First-principles data

TiNb<sub>3</sub> [P4/mmm, tetragonal] / r2SCAN / real relative permittivity (n² − k²) at 633 nm -4.8 / imaginary relative permittivity (2nk) at 633 nm 15
Ca<sub>2</sub>MgPd<sub>2</sub> [P4/mbm, tetragonal] / r2SCAN / real relative permittivity (n² − k²) at 633 nm -9.2 / imaginary relative permittivity (2nk) at 633 nm 9.3
BaSr2CaZn [P4/mmm] / r2SCAN / real relative permittivity (n² − k²) at 633 nm -5.0 / imaginary relative permittivity (2nk) at 633 nm 6.4
ZrNb2Co [P21/m] / r2SCAN / real relative permittivity (n² − k²) at 633 nm -6.0 / imaginary relative permittivity (2nk) at 633 nm 33